When Al adatom on free-standing 1L 1H-WSe2 with a WSe6 nanopore (one W and all six Se bonded to it absent) (where it lands, in a periodic sheet of 74 atoms) is calculated with r2SCAN+rVV10, the absolute HOMO level on the vacuum scale, atom side is -5.31 eV and the LUMO energy referenced to vacuum at the atom-bearing face is -5.22 eV.